Computed values

Compound; Symmetry; Case; Method; Remark; Result
Sc4PSeS2; P2/m, No. 10; +1% (100) biaxial strain; PBEsol; -; volume per atom 18.2 Å³ per atom
MnAlSi (manganese aluminum silicide); Pnma, No. 62; -; PBEsol+DMFT; -; calculated energy band gap 0.26 eV
Nb3S (niobium sulfide); Pm-3n, No. 223; -; PET-OMAD-S (machine-learned potential); -; volume per atom 15.7 Å³ per atom
Sc5BiSe4; Immm; +0.5% biaxial strain in the (001) plane; HSE06; -; calculated energy band gap 0.00 eV
Pt-Pd-Ag compound PtPd6Ag; P4/mmm, No. 123; -; OFR2; -; near-Fermi-level density of states (DOS, window half-width ≈ 0.2 eV) 1.773 states/eV per atom
ordered GaTe0.5S0.5; P-6m2, No. 187; P3m1 ordered phase, 0% dissimilar pairs; LDA; doubtful: it includes the strain energy of another functional's geometry; heat of formation -0.44 eV per atom
post-perovskite CaPtO3; -; strained +0.75% in shear between [100] and [010]; LDA; -; calculated lowest direct band-gap energy E_dir 1.164 eV
Ag-Ni-In compound AgNi8In3; R3m, No. 160; +1.5% (10-10) biaxial strain; PBEsol; -; calculated energy band gap 0.00 eV
La-Au-Hg compound LaAu2Hg2; I4/mmm, No. 139; -; MS2; -; near-Fermi-level density of states (DOS, window half-width ≈ 0.2 eV) 0.479 states/eV per atom
MgCd3Se3Te; Pmm2, No. 25; -; SCAN; -; volume per atom 23.6 Å³ per atom
Na2CdSnCl6 (sodium cadmium tin chloride); R3, No. 146; -; PET-OMat-S (machine-learned potential); -; "elastic stiffness c44 10.89 GPa; Poisson's ratio (Voigt–Reuss–Hill average) 0.345; longitudinal sound speed in the polycrystalline material 3.582 km/s; aggregate shear-wave velocity V_S 1.744 km/s; θ_D from the mean sound velocity 193.8 K"
CuInSn2O6 (copper indium tin oxide); R3, No. 146; [11-20] axis strained uniaxially by -1%; PBEsol; doubtful: the average over energy may be far from the value at the Fermi level itself, and can even change the other way; near-Fermi-level density of states (DOS, window half-width ≈ 0.2 eV) 0.683 states/eV per atom
Fe-Co-Cd compound FeCoCd; P3m1, No. 156; -; SOGGA11; -; "near-Fermi-level density of states (DOS, window half-width ≈ 0.2 eV) 1.167 states/eV per atom; spin polarization near the Fermi level -59.46 %; largest single-site spin moment (m_max) 2.578 Bohr magnetons"
Ti2MnIr2NiAl2; P-4m2; -; PBEsol; -; "elastic stiffness c33 301.3 GPa; elastic stiffness c44 127.1 GPa; Poisson's ratio (Voigt–Reuss–Hill average) 0.306; longitudinal sound speed in the polycrystalline material 5.883 km/s; aggregate shear-wave velocity V_S 3.112 km/s; θ_D from the mean sound velocity 438.1 K"
CoNiSi2; P21; -; r²SCAN; -; heat of formation -0.46 eV per atom
ordered Cd0.8Hg0.2O; C2/m, No. 12; -; AM05; doubtful: it includes the strain energy of another functional's geometry; heat of formation -1.09 eV per atom